Calculated properties

r2SCAN+rVV10 predicts that ScAlTe [P4/nmm, No. 129] has a cell volume per atom of 23 Å³/atom.

r2SCAN predicts that Mg₃Be₄Te₇ [P3m1, No. 156] has a cell volume per atom of 25 Å³/atom.